Compound; Symmetry; System; Method; Calculated band gap [eV]
LiMg2La; Fm-3m; -; GW (G0W0 from PBEsol); 0.0
Br2 Li1 O4 Sb3; Amm2, No. 38; ε_biax = -2% in the (100) plane; DFT-HSE06; 2.5
ordered MgHf₀.₅Zr₀.₅N₂; P2/m, No. 10; (001) biaxial strain, ε∥ = +2%, ε⊥ = 0; DFT-HSE06; 2.1
lead iodide; -; 2D sheet, -0.5% equibiaxial in-plane strain; HSE06@PBE; 3.2